[SCAN+rVV10] Ta3AlC2 MAX phase, Bi substituting for Al, 1 in 8: N(E) within ~0.4 eV of E_F = 0.252 states/eV per atom
[HSE06] ordered Sn0.4375Si0.0625Ge0.5 [Cm], V_{Ge} (q = 0) (site 5 of 8), supercell size: 48 atoms (remark: doubtful: a label or description may not fit the structure that was computed): N(E) within ~0.4 eV of E_F = 0.151 states/eV per atom